DFT results

Calculations on SrAl2SnO6 (strontium aluminum tin oxide) (space group R32, no. 155) with optB88-vdW (remark: doubtful) yield a mh* (harmonic average over directions) of 2.290 m_e.